trigonal Be4 Se5 Te1 Zn2 (P3m1), (0001) in-plane biaxial strain of +0.5% by PBEsol0 → theoretical bandgap 3.5 eV
R-Nb₂O₅ (C2/m), (010) in-plane biaxial strain of +2% by TASK → theoretical bandgap 3.5 eV [experiment: unstrained Nb2O5 (orthorhombic, Pbam): band gap = 3.5 eV]